Calculated properties

SiO$_{2}$ on polar-face GaN, Si atom (bonded to 3 O at 1.62 to 1.64 Å and 1 Si at 2.39 Å; 1.7 Å from the defect's centre; 4.3 Å into the amorphous SiO2 from the interface at the N face (000-1) of GaN) at an O vacancy (charge 0; 2.7 Å into the amorphous SiO2 from the interface at the N face (000-1) of GaN) in a stack | HSE06 ΔSCF (remark: atoms' shifts narrowly missed their lab check; one small model of the interface; the frozen core made Si's shifts 12% too large in test molecules) | core-level Si 2p binding-energy shift (relative to the mean line inside the amorphous SiO2 without the defect) -0.72 eV
Si$_{0.5}$Ge$_{0.5}$ grown pseudomorphically on Si(001), Si atom (bonded to 1 H at 1.61 Å, 1 Si at 2.31 Å and 3 Ge at 2.36 to 2.62 Å; bonded to the added H; 8.0 Å into the Si0.5Ge0.5 from the other interface) at interstitial H (charge -1; 7.9 Å into the Si0.5Ge0.5 from the interface) in a stack | HSE06 ΔSCF (remark: atoms' shifts narrowly missed their lab check; one small model of the interface; the frozen core made Si's shifts 12% too large in test molecules) | core-level Si 2p binding-energy shift (relative to the same atom without the defect) -0.47 eV
SiO2 on 4H-SiC(11-20), Si atom (bonded to 2 O at 1.62 to 1.84 Å and 2 C at 1.85 to 1.87 Å; 1.9 Å from the defect's centre; 0.7 Å into the 4H-SiC from the interface) at a C vacancy (charge +2; 0.8 Å into the 4H-SiC from the interface) in a stack | r2SCAN ΔSCF on HSE06 geometries (remark: atoms' shifts narrowly missed their lab check; one small model of the interface; atoms move off their sites; the frozen core made Si's shifts 12% too large in test molecules) | core-level Si 2p binding-energy shift (relative to the mean line inside the 4H-SiC without the defect) 2.82 eV
amorphous HfO2 on amorphous SiO2, Si atom (bonded to 3 O at 1.59 to 1.61 Å and 1 F at 1.63 Å; bonded to the added F; 1.3 Å into the amorphous SiO2 from the interface) at an O vacancy with added 2 F (charge 0; 0.5 Å into the amorphous HfO2 from the interface) in a stack | HSE06 ΔSCF (remark: atoms' shifts narrowly missed their lab check; one small model of the interface; includes a wider rearrangement of the stack; the frozen core made Si's shifts 12% too large in test molecules) | core-level Si 2p binding-energy shift (relative to the same atom without the defect) 1.24 eV
HfO$_{2}$-on-SiO$_{2}$ dielectric stack on the (001) surface of silicon, Si atom (bonded to 3 O at 1.66 to 1.69 Å and 1 Hf at 2.75 Å; 1.5 Å from the defect's centre; 0.9 Å into the amorphous SiO2 from the SiO2/HfO2 interface nearest the channel's upper face) at an O vacancy (charge 0; 0.5 Å into the amorphous SiO2 from the SiO2/HfO2 interface nearest the channel's upper face) in a stack | HSE06 ΔSCF (remark: atoms' shifts narrowly missed their lab check; one small model of the interface; the frozen core made Si's shifts 12% too large in test molecules; includes this model's interface dipole) | core-level Si 2p binding-energy shift (relative to the mean line inside the Si without the defect) 1.63 eV
Si3N4 on the polar faces of Al0.25Ga0.75N, Si atom (bonded to 1 H at 1.42 Å and 3 N at 1.76 to 1.79 Å; 2.7 Å from the defect's centre; 2.2 Å into the amorphous Si3N4 from the interface at the metal face (0001) of Al0.25Ga0.75N) at interstitial H (charge -1; 0.9 Å into the amorphous Si3N4 from the interface at the metal face (0001) of Al0.25Ga0.75N) in a stack | PBEsol ΔSCF on HSE06 geometries (remark: atoms' shifts narrowly missed their lab check; one small model of the interface; a bond of the stack has broken; the frozen core made Si's shifts 12% too large in test molecules) | core-level Si 2p binding-energy shift (relative to the mean line inside the amorphous Si3N4 without the defect) -1.23 eV | initial-state part of the Si 2p shift (relative to the mean line inside the amorphous Si3N4 without the defect) -1.18 eV | final-state (screening) part of the Si 2p shift (relative to the mean line inside the amorphous Si3N4 without the defect) -0.05 eV
SiO$_{2}$ on Si$_{0.75}$Ge$_{0.25}$(001) pseudomorphic to Si, Si atom (bonded to 1 O at 1.68 Å, 2 Si at 2.34 to 2.46 Å and 1 Ge at 2.44 Å; 1.4 Å from the defect's centre; 0.9 Å into the amorphous SiO2 from the interface) at an O vacancy (charge 0; 1.8 Å into the amorphous SiO2 from the interface) in a stack | PBEsol ΔSCF on HSE06 geometries (remark: atoms' shifts narrowly missed their lab check; one small model of the interface; the alloy is an ordered stand-in; the frozen core made Si's shifts 12% too large in test molecules) | core-level Si 2p binding-energy shift (relative to the same atom without the defect) -0.59 eV | initial-state part of the Si 2p shift (relative to the same atom without the defect) -0.27 eV | final-state (screening) part of the Si 2p shift (relative to the same atom without the defect) -0.32 eV
Si$_{4}$O$_{5}$N$_{2}$-covered Si(001), Si atom (bonded to 1 H at 1.47 Å, 2 O at 1.64 to 1.68 Å and 1 N at 1.76 Å; bonded to the added H; 1.7 Å into the amorphous Si4O5N2 from the interface) at an O vacancy with added H (charge 0; spin moment 1 μB; 0.3 Å into the amorphous Si4O5N2 from the interface) in a stack | HSE06 ΔSCF (remark: atoms' shifts narrowly missed their lab check; one small model of the interface; the mean of any spin-split line; the frozen core made Si's shifts 12% too large in test molecules; includes this model's interface dipole) | core-level Si 2p binding-energy shift (relative to the mean line inside the Si without the defect) 3.32 eV